We ran CCSD(T)//ωB97X-D3(BJ) on the gas-phase dissociative ionization e⁻ + GeCl2(NMe2) → GeCl(NMe2)⁺ + Cl + 2 e⁻ (remark: not checked against measurements) and found that its thermochemical threshold E<sub>th</sub>(0 K) is 10.41 eV.
When a bilayer of ZrSSe (S-Zr-Se from the bottom) in AbC BcA stacking (atomic planes listed from the bottom, A/B/C for anions and a/b/c for cations) is calculated with rev-vdW-DF2 (remark: not checked against measurements), the valence band edge referenced to the upper vacuum level is -6.008 eV and the energy of the conduction band bottom with the top-side vacuum level set to zero is -5.527 eV.
We ran RPBE on Co at the coincidence interface of Rh(111) with bcc Ta(110) (one solute atom per 0.75 nm², matched at 6:5 surface cells, rotated by 19.5°, Ta strained by -0.4% and -2.4%) (remark: not checked against measurements; an idealized interface, with no sites tried inside the Ta) and found that its ΔE<sub>seg</sub> for the most stable segregation site, bulk Rh substitutional reference (negative = attractive) is -0.04 eV.
When Sc on Hf's site next to interstitial H in HfZrO4 in Pc (polar orthorhombic phase, Hf and Zr in alternate (001) planes, charge 0, atom: O with 2 Zr at 2.11 to 2.25 Å, 1 Sc at 2.12 Å and 1 Hf at 2.18 Å, 2.1 Å from the defect) is calculated with r2SCAN ΔSCF (remark: such values missed their lab check), the O 1s XPS chemical shift vs. the equivalent site in the defect-free crystal is -0.21 eV, the O 1s core-level shift with respect to the site-averaged pristine bulk value is 0.02 eV, the O 1s initial-state CLS vs. the equivalent site in defect-free bulk is -0.19 eV and the screening contribution to the O 1s binding-energy shift with respect to the corresponding site in the pristine crystal is -0.02 eV.
When the Zn interstitial (Zn<sub>i</sub>) in Ge (at the measured lattice, charge +1, spin 1/2, about Td symmetry, nucleus: Ge with 4 Ge at 2.45 Å, 7.36 Å from the atom with the most spin, mean of 4 alike) is calculated with HSE06 (remark: probably depends on the cell's size; the isotropic part lacks core polarization), the germanium-73 hyperfine tensor eigenvalue closest to zero is -1.51 MHz, the ⁷³Ge A-tensor principal component (second largest in magnitude) is -1.51 MHz and the germanium-73 hyperfine interaction along the principal axis of strongest coupling is -1.61 MHz.
When the reaction H2(g) + Cl* → H* + HCl(g) (exchange with a surface group; the molecule's H atom bonds to the surface group's Cl atom, and the rest of the molecule stays on the surface) at a surface Ga atom on (110) surface of GaP, otherwise clean (an adjacent phosphorus terminated by hydrogen, lateral cell area 1.25 nm²) is calculated with r2SCAN+rVV10 (remark: its k-points omit Γ, so the gap may be too wide; the saddle covers only part of the step), the calculated band gap of the thin slab at the transition state (surface states included) is 1.92 eV.
We ran r2SCAN-D4/SMD//B3LYP-D4 on Sn–O bond cleavage by F⁻ in the tin silicate cluster model SnF<sub>3</sub>-OSi(OH)<sub>3</sub> in aqueous solution (3 additional explicit water molecules, 1 M etchant, pathway in which the metal first binds the incoming group) (remark: this method missed its lab check; includes the metal's uptake of water; the metal may hold too few waters; forms with a further bridge, which can be much lower, were left out) and found that its Gibbs free energy of association of the separated reactants into the reactant complex at 25 °C is -162.5 kJ/mol, its Gibbs activation energy ΔG‡ of TS1 measured from the separate reactants (2 H transfers with formation of the Sn-F bond, 25 °C) is -106.7 kJ/mol, its Gibbs free energy of the first intermediate (bond intact, new non-water ligand on the metal) relative to the separated reactants at 25 °C is -177.7 kJ/mol, its Gibbs energy ΔG of transition state 2 (transfer of hydrogen) relative to the infinitely separated reactants at 25 °C is -152.6 kJ/mol, its ΔG of the second intermediate vs. separated reactants (bond intact, new ligand other than H2O on the metal, 25 °C) is -156.2 kJ/mol and its product-complex free energy at 25 °C, referenced to the free reactants is -163.2 kJ/mol.
When the band of the O-H stretch of OH bonded to Hf (one mode per cell) at the reacting site after the step (O)2HfCl2* + H2O → (O)2HfCl(OH)* + HCl (earlier: HfCl4 binds at O-H and loses Cl as HCl, then the grafted group loses Cl as HCl to another O-H) on amorphous SiO2 with 4.1 OH per nm² (1.5 nm² cell) is calculated with PBEsol (remark: not checked against measurements; one small patch, and a learned potential made the glass; the product may have lower forms; rough, from few k-points), the in-plane IR intensity per cell (x + y) is 130 km/mol.
We ran r2SCAN on a H–Sn defect pair (H<sub>i</sub>–Sn<sub>In</sub>) in In1 P1 (charge 0, C3v symmetry, local vibrational mode: the 4th highest of 4, mostly of atoms other than the defect's H, in a phonon gap) and found that its squared amplitude of the normalized mass-weighted eigenvector on a P atom 1.44 Å from the defect H is 0.71 and its fractional contribution to the mode kinetic energy from a Sn atom in the neighbourhood of the defect is 0.07.
When an O atom (bonded to 3 In and 1 Zn; 3.08 Å from the defect) at an O vacancy (charge +2; the missing O was bonded to 2 In, 1 Ga and 1 Zn; nearest metals In at 2.4 Å, In at 2.5 Å, Ga at 2.6 Å, Zn at 2.9 Å and Zn at 3.0 Å) in amorphous In-Ga-Zn oxide (In:Ga:Zn = 3:2:1) is calculated with LAK on r2SCAN geometries (remark: such values missed their lab check; a learned potential made the glass; the sign means little, as η is near 1), the oxygen-17 quadrupolar coupling C_Q is -3.47 MHz.
We ran PBEsol with a finer k-mesh on r2SCAN+rVV10 geometries on an MFM capacitor at V = 0 (film: Pca21 ZrO<sub>2</sub> (001), both electrodes: RuO<sub>2</sub> (100) with O termination) (8 cation planes thick, rutile RuO2 strained to fit the film, abrupt single-domain model, polarization counted from cubic fluorite, polarized from bottom to top, with one O moved from the film's outermost layer into the electrode at the top interface, one per 80 Å², neutral cell) (remark: the same calculation in r2SCAN+rVV10 missed its lab check; an electrode reconstructed; an energy is sensitive to spin; the film's middle turned into the tetragonal phase) and found that its energy to transfer that O atom into the electrode is 4.21 eV.
When a B–Au defect pair (B<sub>Si</sub>–Au<sub>Si</sub>) in Si (minimum-energy configuration at every charge state) is calculated with HSE06 (remark: the spin is unsure), the ΔE<sub>f</sub> (q = 0) at a hydrostatic volume change ΔV/V<sub>0</sub> = -1.5% is -149 meV, the ΔE<sub>f</sub> (q = 0) at a hydrostatic volume change ΔV/V<sub>0</sub> = +1.5% is 140 meV, the ΔE<sub>f</sub> at -2% biaxial strain in the (001) plane, lowest-energy defect orientation, q = 0 is -625 meV, the ΔE<sub>f</sub> at +2% biaxial strain in the (001) plane, lowest-energy defect orientation, q = 0 is 55 meV, the ΔE<sub>form</sub> (-1% strain, uniaxial stress ∥ [110], q = 0, most stable orientation) is -146 meV and the ΔE<sub>form</sub> (+1% strain, uniaxial stress ∥ [110], q = 0, most stable orientation) is -18 meV.
We ran PBEsol on r2SCAN geometries on an Mo atom inserted into amorphous Sc<sub>2</sub>O<sub>3</sub> (q = +3, E<sub>F</sub> = E<sub>g</sub>/2 above the VBM, average of the lowest-energy sites of all cells) (remark: not checked against measurements; a learned potential made the glass) and found that its solution energy referenced to bulk Mo is 0.04 eV and its E<sub>sol</sub> vs. isolated Mo atom is -7.08 eV.
When an O atom (bonded to 2 In and 2 Zn; 3.17 Å from the defect) at interstitial H (charge -1; as H on metal; nearest metals Zn at 1.6 Å, In at 2.0 Å, In at 2.7 Å, Zn at 2.7 Å and Zn at 2.8 Å) in amorphous In-Zn oxide (In:Zn = 1:1) is calculated with r2SCAN (remark: not checked against measurements; a learned potential made the glass; usually not the lowest form at this charge; includes a lasting rearrangement of the glass; without the cell's charged background, about 0.2 eV higher per unit of positive charge; with the core hole its sign may differ), the initial-state chemical shift of the O 1s binding energy from its mean in the defect-free film is 0.27 eV and the initial-state O 1s core-level shift (CLS) from the same atom's binding energy in the pristine structure is 0.14 eV.
When a Zn atom (bonded to 4 O; 3.50 Å from the defect) at an O vacancy (charge 0; the missing O was bonded to 3 In; nearest metals In at 1.9 Å, In at 1.9 Å, In at 2.3 Å, Zn at 3.5 Å and Zn at 3.5 Å) in amorphous In-Ga-Zn-O (In:Ga:Zn = 3:1:2) is calculated with HSE06 on r2SCAN geometries (remark: such values missed their lab check; a learned potential made the glass; the sign means little, as η is near 1), the C_Q(⁶⁷Zn) is 21.4 MHz.
When Te at the As position (Te<sub>As</sub>) in Al1 As1 (charge +1, atom: As with 4 Al at 2.43 to 2.46 Å, 4.1 Å from the defect) is calculated with HSE06 ΔSCF on r2SCAN geometries (remark: such values missed their lab check; one k-point can split like atoms by about 0.3 eV), the As 3d binding energy shift with respect to the pristine bulk is 0.35 eV.
When S-adsorbed Ag(111) (θ = 4.6 S/nm², initially adsorbate-free surface) (surface area of 0.86 nm² per cell) is calculated with r2SCAN+rVV10 (remark: a rebuilt layer, which a real surface needn't reach; from a provisional projection), the pre-modification mean ICOHP of intact back bonds to Ag for lifted surface Ag coordinated by 2 added S is -0.67 eV and the mean ICOHP of unbroken backbonds to Ag after surface modification (lifted surface Ag bound to 2 of the added S atoms) is -0.50 eV.
We ran r2SCAN + Kubo-Greenwood on PBEsol geometries on amorphous Al2La (melt-quenched, atoms at rest) (remark: this method missed its lab check on glasses; a learned potential made the glass) and found that its ρ<sub>0</sub> is 175 μΩ cm.
When the reaction Zn(C2H5)2* → Zn(C2H5)* + C2H5* on Mo(110) precovered with 8.0 Cl per nm² (1.12 nm² cell) is calculated with RPBE//rev-vdW-DF2 (remark: the saddle has no imaginary mode on a rigid slab; the layer rearranges into a higher form than its reference, and a lower one may exist), the transition-state energy relative to the gas-phase reactant is 1.71 eV and the change in apparent activation energy relative to the clean surface, both measured from the gas phase is 2.24 eV.
When diffusion of the interstitial Cl along the (11-22) twin boundary in WC-type TaN is calculated with RPBE (remark: not checked against measurements; the defect's lowest form includes an antisite, and might come apart; some host atoms leave their sites in the lowest form), the lowest-direction migration energy relative to bulk is -3.25 eV and the migration barrier in the easiest direction minus the bulk's, plus the segregation energy is -11.75 eV.
When the aqueous cleavage of the Si-Si bond of SiH(OH)2-SiH3 (a cluster model of silicon) by NH2O⁻ (3 further explicit waters, etchant at 1 mol/L, associative path) is calculated with ωB97M-V/C-PCM//B3LYP-D4 (remark: this method missed its lab check), the activation free energy at 25 °C (largest rise from the reactants or any earlier minimum) is 36.9 kJ/mol and the log10 of the reaction rate per bond in 1/s from the Eyring equation at 25 °C with 1 M etchant is 6.3.
When monoclinic (P21/c) Hf0.75Zr0.25O2 with Gd on 6.25% of the cation sites and compensating vacancies on 1.56% of the O sites (stress-free, one quasi-random Hf23Zr7Gd2O63 cell) is calculated with HSE06 (remark: not checked against measurements), the short lattice constant of the pseudocubic cell is 5.170 Å, the intermediate edge length of the pseudocubic cell is 5.193 Å and the largest pseudocubic lattice parameter is 5.335 Å.
We ran HSE06 on r2SCAN+rVV10 geometries on scandium and tungsten co-doped HfO<sub>2</sub>, antipolar orthorhombic phase (Pbca), at 12.5% and 6.25% of cation sites, respectively (0 GPa, Hf<sub>26</sub>Sc<sub>4</sub>W<sub>2</sub>O<sub>64</sub> quasirandom supercell, single configuration) (remark: not checked against measurements) and found that its calculated energy band gap (counting any defect levels) is 3.7 eV.
We ran TASK on r2SCAN geometries on GaSb (F-43m) with Se on 3.12% of the Sb sites (5.5×10²⁰ cm⁻³) (periodic array of neutral dopants, at the undoped r2SCAN+rVV10 lattice, no spin-orbit coupling) (remark: not checked against measurements) and found that its shift of the lowest split CBM level upon doping is -0.316 eV, its spectral weight of the lowest sublevel of the split CBM is 57 %, its E(2nd-lowest split CBM level, doped) − E<sub>CBM</sub>(undoped) is 0.102 eV and its fraction of conduction-band-edge spectral weight in the second lowest of the split levels is 39 %.